Calculations on Mn at the Σ13 (431)[-111] symmetric tilt grain boundary in bcc Mo (substituting on the most compressed Mo site, one solute atom per 1.01 nm²) with DFT-r2SCAN (remark: this method missed its lab check) yield a segregation energy from a substitutional site in bulk Mo (negative if bound) of -0.34 eV.